Simulation summary

With HSE06, we obtain for Sn on the Ga site ($\mathrm{Sn_{Ga}}$) in BaAu$_{2}$GaGe [No. 67] (sublattice concentration 1/6) a DOS near E$_{F}$ (about ±0.4 eV) of 0.397 states/eV per atom.